formula & case & theory & remark & result \\
\hline
Cu(100)-c(2×2)-Cl (fourfold hollow sites) & reaction Ru(tmm)(CO)3 → C7H5O3Ru* + H* (by C-H scission, on the surface's metal atoms; Ru(tmm)(CO)3 = tricarbonyl(trimethylenemethane)ruthenium), simulation cell cross-section 1.01 nm² & rev-vdW-DF2//r2SCAN+rVV10 & r2SCAN+rVV10 missed its lab check on barriers; a higher saddle may lie on the way & E$_{TS}$ − E$_{IS}$, with the adsorbed state as initial state (IS) 2.63 eV; E$_{TS}$ − E(separated reactants) 2.25 eV \\
clean W(110) & reaction MoCp2H2 → C10H11Mo* + H* (by C-H scission; MoCp2H2 = bis(cyclopentadienyl)dihydridomolybdenum) at a full inhibitor layer of bis(dimethylamino)dimethylsilane (bound by SiMe2(NMe2)2 → SiC4H12N* + C2H6N*; 1.3 per nm²), at a gas pressure of 10 Pa, in a 1.48 nm² simulation cell & transition-state theory on r2SCAN+rVV10 & not checked against measurements; an unconfirmed saddle; assumes that the H is carried off; other bonds change too; the inhibitors move aside, over an unknown barrier; the top may be a constrained point on the way into the layer; with estimated vibrations & log10(net TOF / s⁻¹) at 150 °C, without competing reactions -1.7; log10(net TOF / s⁻¹) at 250 °C, without competing reactions -1.6; log10(net TOF / s⁻¹) at 350 °C, without competing reactions -1.4 \\
bare (100) face of TiN & reaction Mo(cht)(CO)3 → C10H7MoO3* + H* (by C-H scission, on the surface's metal atoms; Mo(cht)(CO)3 = tricarbonyl(cycloheptatriene)molybdenum) at a full inhibitor layer of acetylacetone (enol) (bound by Hacac → C5H7O2* + ½ H2; 3.4 per nm²), less one molecule per cell,, simulation cell cross-section 1.78 nm² & r2SCAN+rVV10 & an unconfirmed saddle & Bader charge of the reacting Ti atom at the transition state 1.89 e; Bader charge of the reacting C atom at the transition state -0.02 e; Bader charge of the reacting H atom at the transition state -0.33 e \\
amorphous Al2O3 with 7.2 OH per nm² & HfCl4 adsorbed on a full inhibitor layer of bis(dimethylamino)dimethylsilane (bound by SiMe2(NMe2)2 + H* → SiC4H12N* + C2H7N; 1.8 per nm²), 1.11 nm² cell, gas at 10 Pa & transition-state theory on rev-vdW-DF2//r2SCAN+rVV10 & not checked against measurements; one patch of a glass that a learned potential made; the slab has a lower form; with estimated vibrations & log10 of the equilibrium fractional coverage by the intact molecule at 250 °C, ignoring reactions -4.1 \\
bare W-terminated (0001) WC & reaction Hf(NMe2)4 → C8H23HfN4* + H* (by C-H scission; Hf(NMe2)4 = tetrakis(dimethylamido)hafnium) at a full inhibitor layer of aniline (bound by aniline → C6H6N* + ½ H2; 3.4 per nm²), at a gas pressure of 10 Pa, in a 0.88 nm² simulation cell & transition-state theory on r2SCAN+rVV10 & not checked against measurements; crowded by its periodic images; from a constrained structure, not a true saddle; the layer has a lower form; with estimated vibrations & log10 A (s⁻¹), reaction from the adsorbed state, 250 °C 8.3; log10 of the rate constant from the adsorbed state in s⁻¹ at 250 °C -11.5 \\
aminated monoclinic HfO2(001), with 3.8 bridging NH2 and 3.8 bridging OH per nm² & reaction N-H* + RuO4 → N-RuO3(OH)* (with one of the surface's N pulled off it and onto the Ru in the product's settled form), 1.06 nm² cell, gas at 10 Pa & transition-state theory on HSE06-D3(BJ)//r2SCAN+rVV10 & r2SCAN+rVV10 missed its lab check on sticking probabilities; the slab has a lower form & log10(k_−1/s⁻¹) for the reverse step at 250 °C -5.4 \\
amorphous RuO$_{2}$ film on Ru(0001) bearing 3.8 OH/nm² (model of the native oxide on Ru) & reaction O-H* + Ru(tmm)(CO)3 → O-Ru(CO)3(tmm·H)* (Ru(tmm)(CO)3 = tricarbonyl(trimethylenemethane)ruthenium) at a full inhibitor layer of butylphosphonic acid (bound by BuPO3H2 + OH* → PC4H10O3* + H2O; 3.8 per nm²), less one molecule per cell,, at a gas pressure of 10 Pa, in a 1.57 nm² simulation cell & transition-state theory on rev-vdW-DF2//r2SCAN+rVV10 & not checked against measurements; a surface atom is drawn up, over an unknown barrier; from a constrained structure, not a true saddle; its electronic state is in doubt; one patch of a glass that a learned potential made; the reference layer relaxed to a lower form; with estimated vibrations & log10 of the rate constant from the adsorbed state in s⁻¹ at 250 °C -21.2 \\
amorphous Si$_{3}$N$_{4}$ with surface densities of 4.3 NH$_{2}$ and 4.3 NH per nm² & reaction N-H* + HfCl4 → N-HfCl3* + HCl at a full inhibitor layer of (3-aminopropyl)triethoxysilane (bound by APTES → SiC9H22NO3* + H*; 1.7 per nm²), less one molecule per cell,, simulation cell cross-section 1.16 nm² & rev-vdW-DF2//r2SCAN+rVV10 & not checked against measurements; an unconfirmed saddle; its edge-sharing tetrahedra may be unusually reactive; one patch of a glass that a learned potential made; the slab has a lower form & E$_{TS}$ − E(separated reactants) -1.43 eV; E$_{TS}$ − E$_{IS}$, with the adsorbed state as initial state (IS) 0.68 eV; TS energy on the inhibited surface relative to that on the uninhibited surface, each at its best site -0.36 eV \\